Simulation summary

ωB97M-V//r²SCAN+rVV10 run on TiI4 adsorbed on amorphous HfO2 with 6.7 OH per nm², coverage 0.84 per nm², intact (remark: not checked against measurements; one small patch, and a learned potential made the glass) finished: E_ads (negative for stable adsorption) = -2.45 eV
ωB97M-V//r²SCAN+rVV10 run on AlMe2(OiPr) adsorbed on fluorinated wurtzite ZnO(10-10), with 11.9 F per nm², non-dissociative adsorption, θ = 0.75 nm⁻² (remark: not checked against measurements; counts from the monomer, though the vapour can be largely dimers; the surface is metastable, as it has a lower form; at best metastable, as a reacted form is lower in r2SCAN+rVV10; a bond of the surface opens) finished: E_ads (negative for stable adsorption) = -2.61 eV
vdW-DF2 run on BF3 adsorbed on Ru(0001) precovered with 1 ML H in fcc hollows, non-dissociative adsorption, θ = 0.99 nm⁻² (remark: not checked against measurements) finished: E_ads (negative for stable adsorption) = -0.20 eV
RPBE-D3//r²SCAN+rVV10 run on oxygen adatom on amorphous Ta2O5 with a surface OH density of 4.7 per nm², surface coverage 0.79 /nm² (remark: not checked against measurements; one small patch, and a learned potential made the glass; the surface is metastable, as it has a lower form; a bond of the surface opens) finished: E_ads (negative for stable adsorption) = -2.19 eV, energy of adsorption from half an isolated O2 molecule = 0.70 eV